Compound  System  Theory  Remark  Calculated band gap (counting any defect levels) [eV]
wurtzite GaN with Sc on 50% of the cation sites  (0001) film at 0% biaxial strain, one quasi-random Ga24Sc24N48 cell  DFT-LDA  the same calculation in HSE06 missed its lab check  2.74